ordered MgAs0.75P1.25 (P1)
functional: hybrid DFT (HSE06)
mixing enthalpy with respect to Pna21 MgP2 and Pna21 MgAs2: 19.29 meV atom⁻¹